Computed values

crystal; system; theory; remark; result
initially clean amorphous HfO2 in which O is replaced by 2 Br, 0.8 per square nanometre; recoil ejection of Hf from the surface, kick along the outward normal to the Hf atom, which has 5 Hf-O and 1 Hf-Br bonds to the surface and lies 1.65 Å below the highest atom, 1.19 nm² cell at 0 K, one trajectory after a recoil of 19.2 eV, the departing fragment being the kicked atoms with any ligands that hung on them, less any that have broken away; r2SCAN molecular dynamics; a learned potential made the glass; "restoring force on the departing fragment at 13.1 fs 5.76 eV/Å; restoring force on the departing fragment at 23.93 fs 5.32 eV/Å; restoring force on the departing fragment at 38.11 fs 4.36 eV/Å; restoring force on the departing fragment at 50.96 fs 2.52 eV/Å; restoring force on the departing fragment at 67.31 fs 4.78 eV/Å; restoring force on the departing fragment at 85.09 fs 9.00 eV/Å"
reconstructed a-SiO2 surface with OH, further modified with 0.7 HF per nm²; recoil ejection of Si(OH)2 from the surface, Si(OH)2 given 16.64 eV along the outward surface normal as one unit, bound by 2 Si-O bonds, Si 2.52 Å beneath the top atom, 1.45 nm² cell, T = 0 K, one MD run, leaving fragment counted as the kicked atoms and any ligands that stayed on them, without those that detached; r2SCAN molecular dynamics; a learned potential made the glass; "restoring force on the departing fragment at 7.54 fs 6.17 eV/Å; restoring force on the departing fragment at 15.09 fs 6.76 eV/Å; restoring force on the departing fragment at 24.29 fs 6.05 eV/Å; restoring force on the departing fragment at 36.28 fs 3.10 eV/Å; restoring force on the departing fragment at 48.28 fs 2.35 eV/Å; restoring force on the departing fragment at 63.28 fs 3.32 eV/Å"
OH-bearing amorphous Al2O3, rearranged; recoil ejection of Al(OH) from the surface, Al(OH) given 17.14 eV along the outward surface normal as one unit, bound by 3 Al-O bonds, Al 1.63 Å beneath the top atom, 1.11 nm² cell, T = 0 K, one MD run, leaving fragment counted as the kicked atoms and any ligands that stayed on them, without those that detached; r2SCAN molecular dynamics; a learned potential made the glass; restoring force on the departing fragment at 83.8 fs -1.37 eV/Å
Cl/Cu(110) at a coverage of 8.4 atoms/nm²; recoil ejection of Cu from the surface, kick along the outward normal to the Cu atom, which has 7 Cu-Cu and 2 Cu-Cl bonds to the surface and lies 1.82 Å below the highest atom, 0.72 nm² cell at 0 K, one trajectory after a recoil of 6.24 eV, the departing fragment being the kicked atoms with any ligands that hung on them, less any that have broken away; r2SCAN molecular dynamics; -; "restoring force on the departing fragment at 105.14 fs 1.65 eV/Å; restoring force on the departing fragment at 131.29 fs 0.20 eV/Å; restoring force on the departing fragment at 162.55 fs 2.19 eV/Å"
bare buckled-dimer Si(100)-p(2×2) + Br (13.5 nm⁻²); recoil ejection of SiBr3 from the surface, kick along the outward normal to the group SiBr3 as a whole, which has 1 Si-Si bond to the surface and whose Si lies 2.04 Å below the highest atom, 1.18 nm² cell at 0 K, one trajectory after a recoil of 2.562 eV, the departing fragment being the kicked atoms with any ligands that hung on them, less any that have broken away; r2SCAN molecular dynamics; -; restoring force on the departing fragment at 739.12 fs 0.65 eV/Å
Br/Al(111) at a coverage of 7.3 atoms/nm²; recoil ejection of AlBr2 from the surface, AlBr2 given 3.434 eV along the outward surface normal as one unit, bound by 2 Al-Br bonds, Al 1.27 Å beneath the top atom, 0.83 nm² cell, T = 0 K, one MD run, leaving fragment counted as the kicked atoms and any ligands that stayed on them, without those that detached; r2SCAN molecular dynamics; -; "restoring force on the departing fragment at 31.23 fs 2.12 eV/Å; restoring force on the departing fragment at 62.4 fs 2.52 eV/Å; restoring force on the departing fragment at 113.05 fs 2.09 eV/Å"
m-ZrO2(-111) surface, modified from bare by replacing O with 2 Cl (3.0 nm⁻²); recoil ejection of ZrCl from the surface, outward-normal kick to the whole ZrCl group incl. shared ligands, 4 Zr-O, 1 Zr-Cl and 1 Cl-Zr bonds to the surface, Zr 2.35 Å below the highest atom, 1.33 nm² cell, 0 K, one trajectory, 21.91 eV recoil, departing fragment = kicked atoms plus ligands that stayed on them, minus any that broke away; r2SCAN molecular dynamics; -; "restoring force on the departing fragment at 89.89 fs 4.07 eV/Å; restoring force on the departing fragment at 112.39 fs -2.58 eV/Å; restoring force on the departing fragment at 136.26 fs 6.15 eV/Å; restoring force on the departing fragment at 173.95 fs 5.36 eV/Å; restoring force on the departing fragment at 224.61 fs 1.39 eV/Å; restoring force on the departing fragment at 302.43 fs -0.83 eV/Å"